Calculated properties

The band of the Ga-O stretch of O bonded to Ga and Si (mixed with the antisymmetric Si-Cl stretch of Cl bonded to Si; Si-Cl stretch of Cl bonded to Si; one mode per cell) at the reacting site after the step O-H* + Si2Cl6 → O-Si(SiCl3)Cl2* + HCl (SiCl3 = trichlorosilyl) on amorphous InGaZnO4 with 6.9 OH per nm² (1.2 nm² cell) was studied in r2SCAN+rVV10 (remark: such values missed their lab check in r2SCAN+rVV10; one small patch, and a learned potential made the glass; the product may have lower forms), where its harmonic wavenumber equals 577 cm⁻¹ and its harmonic wavenumber ν̃ of the deuterated analogue (D instead of H) equals 575 cm⁻¹.
Within rev-vdW-DF2, the band of the bend of CH bonded to two C and Hf (the 4th highest in wavenumber of 5 such; 2 modes per cell) at the reacting site before the step O-Hf(C5H5)(OH)2* + H2O → O-Hf(OH)3* + CpH (earlier: HfCp(NMe2)3 binds at O-H and loses NMe2 as HNMe2, then H2O replaces the grafted group's NMe2 with OH, releasing HNMe2 (twice)) on α-cristobalite SiO2(101) with 4.9 single silanols per nm² (1.6 nm² cell) (remark: such values missed their lab check in r2SCAN+rVV10) is found to have an intensity-weighted harmonic frequency ΣI_iω_i/ΣI_i of 886 cm⁻¹.